Calculated properties

According to RPBE, GB diffusion of As in the Σ5 (310)[001] symmetric tilt GB of fcc Cu (remark: the same calculation in r2SCAN missed its lab check) has a relative energy of substitutional As, referenced to the most stable As state there of 0.00 eV, a relative stability of the As_Cu–V_Cu pair (energy above the most stable As state there) of 0.43 eV and a relative energy of the As interstitial or interstitialcy, referenced to the most stable As state there of 0.31 eV.